{"formula": "HfSnTe2Se2", "case": "sheet", "xc": "LDA", "calculated bandgap [eV]": 0.00}
{"formula": "tetragonal SnSi2Ge3", "sg": "I-4m2, #119", "xc": "PBEsol", "remark": "doubtful: the gap is so narrow that the bands may be inverted", "mh* (harmonic average over directions) [mₑ]": 0.077}
{"formula": "cubic Li3SbTe4", "sg": "P-43m, #215", "case": "As_Te, 1 out of 16", "xc": "PBEsol", "substitution energy [eV]": 1.54}
{"formula": "BiSeI", "sg": "Pnma", "case": "(010) surface, 4.2 Å film", "xc": "HSE06@PBE", "calculated bandgap [eV]": 2.85, "experiment": "bulk BiSeI (Pnma): optical gap = 1.28 eV (optical absorption)"}